With B2GP-PLYP-D3(BJ)//ωB97X-D3(BJ), we obtain for the capture of a free electron by vapor-phase Zn(NCO)$_2$ with dissociation to Zn(NCO)⁻ + NCO (remark: not checked against measurements) an E$_{th}$ (thermochemical, 0 K) of 2.28 eV.
With r2SCAN meta-GGA, we obtain for an O atom (bonded to 2 Ga and 1 Zn; 2.55 Å from the defect) at an O vacancy holding one H (charge +1; as H on metal; the missing O was bonded to 2 In, 1 Ga and 1 Zn; nearest metals In at 2.1 Å, In at 2.2 Å, Ga at 2.2 Å, Zn at 2.6 Å and Zn at 3.6 Å) in amorphous 1:3:2 indium-gallium-zinc oxide (remark: not checked against measurements; a learned potential made the glass; without the cell's charged background, about 0.2 eV higher per unit of positive charge; with the core hole its sign may differ) an O 1s XPS binding energy shift (initial-state approximation) referenced to the mean of all O sites in the defect-free film of 0.13 eV and a defect-induced initial-state shift in the O 1s binding energy of the same atom of 0.45 eV.
Calculations on the reaction [C5H7O2]* + HfCp(NMe2)3 → NMe2* + [C5H7O2]Hf(C5H5)(NMe2)2* (HfCp(NMe2)3 = (cyclopentadienyl)tris(dimethylamido)hafnium) at a full inhibitor layer of acetylacetone (enol) (bound by Hacac → C5H7O2* + ½ H2; 2.7 per nm²) on Cu(111) (clean surface) (1.48 nm² cell, gas at 10 Pa) with transition-state theory on optB88-vdW//r²SCAN+rVV10 (remark: not checked against measurements; an unconfirmed saddle; with estimated vibrations) yield a log10 of the first-order rate constant for reaction of the adsorbed species, in s⁻¹, at 250 °C of -2.1.
With TASK, we obtain for a Si dangling bond (backed by two Ge and one Si) with Al in place of the Si near the interface of HfO2/SiO2 on Si0.75Ge0.25(001) strained to Si (0.6 Å into the Si0.75Ge0.25 from interface 4, the lower (001) face of Si0.75Ge0.25 against SiO2) (remark: one site in one model; one charge is only metastable; the defect moves or rebonds away from this site; the same calculation in HSE06 missed its lab check) a Fermi level position above the Si$_{0.75}$Ge$_{0.25}$ VBM where the stable charge state changes between -1 and -2 of -0.77 eV.
With HSE06 at r²SCAN's lattice, we obtain for the Hf$_{Si}$–C$_{Si}$ pair in β-silicon nitride in P6$_3$/m, #176 (charge -2, C1 symmetry, local vibrational mode: the 2nd highest of 2, mainly a stretch of N-C) a mode frequency (harmonic) of 1285 cm^-1.
Calculations on the reaction CHCHCHCHCHCHO* + O* → CHCHCHCHCHCO* + OH* on the Rh(111) surface with r²SCAN+rVV10//rev-vdW-DF2 (remark: the same calculation in rev-vdW-DF2 missed its lab check; the slab's lower magnetic state isn't used) yield an activation barrier with respect to the separately adsorbed reactants of 1.62 eV.
Calculations on low-density amorphous InGaZnO$_4$ (mass density 5.53 g/cm³) containing an H_i defect (168-atom sample no. 5) with HSE06 hybrid DFT (remark: a learned potential made the glass; not checked against measurements; the RPA puts such levels lower in energy) yield an E$_{CBM}$ − ε(+1/-1) for the lowest-energy site at each q (hydride only at q = -1) of -0.67 eV and a depth of the thermodynamic transition level ε(+1/-1) below the CBM, using the most stable site for each charge of -0.40 eV.
Calculations on H interstitial in amorphous In-Ga-Zn-O (In:Ga:Zn = 2:1:3) (mean over sites, Fermi level at the conduction band minimum, against ½H2) with HSE06 hybrid DFT (remark: a learned potential made the glass; not checked against measurements; some of its traps are shallow in r2SCAN, and may ionise in a larger cell) yield an E$_{form}$, charge state -1 of 0.69 eV.
Calculations on the elementary step RuCl3* + * → RuCl2* + Cl* on Ru(0001) with optB88-vdW//rev-vdW-DF2 (remark: the same calculation in rev-vdW-DF2 missed its lab check; no saddle, as the path falls straight to the products; the top lies below the separated reactants or products) yield an E$_a$ along the proposed path (from the adsorbed reactant) of -0.07 eV.
With r²SCAN-D4//PBE0-D3(BJ), we obtain for the gas-phase reaction WBr4 + NH3 → WBr3(NH2) + HBr (remark: not checked against measurements) a ΔH(298 K) of reaction of 53.5 kJ mol⁻¹.
With DFT (PBEsol), we obtain for ZrO$_2$:(Sc,Ta) in the polar Pca2₁ phase, on 3.12% and 3.12% of cation sites respectively (stress-free, one quasi-random Zr30ScTaO64 cell) a mean static dielectric constant at fixed strain of 26.5, a clamped static relative permittivity along a (long axis) of 22.8, a constant-strain static dielectric constant, b-axis component of 29.1 and a static relative permittivity ε$_r$ along the polar c-axis at constant strain of 27.6.
Calculations on a slab model of the orthorhombic Pca21 HfO$_2$ (111) surface (free-standing, 5 cation layers) (polar axis c, with 2 × (O replaced by NH) on each face per 45 Å² cell) with r²SCAN+rVV10 (remark: not checked against measurements) yield a polar displacement at the film center normalized to the bulk value (along the bulk polar direction) of 79 %, an absolute in-plane polar displacement of the cations with respect to the anions at mid-film of 0.222 Å and an out-of-plane cation displacement relative to the anions at the slab centre (towards the positive face) of 0.079 Å.